According to MACE-MPA-0 (machine-learned potential), intermetallic Zr₂MnNi₂ in Immm has a bulk modulus K of 134 GPa.

According to GGA-PBEsol, intermetallic ZrAgGa in P6₃/mmc has a bulk modulus K of 122 GPa.

According to GGA-PBEsol, intermetallic Hf₂CoIn in P4/mmm has a bulk modulus K of 124 GPa.

At the WC level, barium lanthanum tin oxide (BaLa₂SnO₆) in R-3 shows a bulk modulus K of 90 GPa.

According to GFN1-xTB (tight binding), AlGa₃BP₅ in R3m has a bulk modulus K of 80 GPa.

According to HSE, lead zirconium tantalum oxide (Pb₂ZrTaO₆) in Fm-3m has a bulk modulus K of 187 GPa.

At the GGA-PBEsol level, intermetallic AgCu₂Sn₄ in C2/m shows a bulk modulus K of 77 GPa.

At the GGA-PBEsol level, AuK₃Cs₂O₂Te in P-4m2 shows a bulk modulus K of 22 GPa.

According to MACE-MPA-0 (machine-learned potential), vanadium aluminum boride (V₂AlB₂) in Cmmm has a bulk modulus K of 249 GPa.

According to r²SCAN, molybdenum iron gallium nitride (Mo₂FeGaN) in P4/mmm (using the Cr₂FeGaN cell parameters) (remark: doubtful: a control may not isolate what it is meant to, or may not be quite as described) has a bulk modulus K of 276 GPa.

According to GGA-PBEsol, LaAu2Cu2 in I4/mmm has a bulk modulus K of 107 GPa.

At the EAM (force field) level, intermetallic Ta₇Mo in C2/m shows a bulk modulus K of 200 GPa.

According to MACE-MPA-0 (machine-learned potential), AlAgGeO₄ in I-4 (33% unlike-species pairs, I-4 ordering) has a bulk modulus K of 54 GPa.

According to GGA-PBEsol, intermetallic FeSn₄ in P4/mcc has a bulk modulus K of 68 GPa.

At the PET-OMat-S (machine-learned potential) level, calcium zinc germanide (Ca₂ZnGe) in Fm-3m (using the Ca₂ZnSn cell parameters) shows a bulk modulus K of 26 GPa.

At the SevenNet-0 (machine-learned potential) level, intermetallic CaMg₂Ag₄ in I4/mmm shows a bulk modulus K of 56 GPa.

At the PET-MAD-S 1.6 (machine-learned potential) level, intermetallic Nb₄Ag₃ in P6/mmm shows a bulk modulus K of 122 GPa.

At the r²SCAN level, Ti₆Ge₂Si in P-62m shows a bulk modulus K of 142 GPa.

At the PET-OMAD-S (machine-learned potential) level, Sn₂NbTaZrHf in Aem2 shows a bulk modulus K of 128 GPa.

At the SevenNet-0 (machine-learned potential) level, BaScSiF in P4/nmm shows a bulk modulus K of 47 GPa.

At the GGA-PBEsol level, SiS₂ in C2/m shows a bulk modulus K of 69 GPa.

According to rev-vdW-DF2, 1T-PtS2 in P-3m1 has a bulk modulus K of 52 GPa.

At the MACE-MPA-0 (machine-learned potential) level, lanthanum ruthenium tin silicide (LaRuSnSi) in P2₁/m shows a bulk modulus K of 90 GPa.

At the r²SCAN level, intermetallic ReNi₅Al in P4/mmm shows a bulk modulus K of 178 GPa.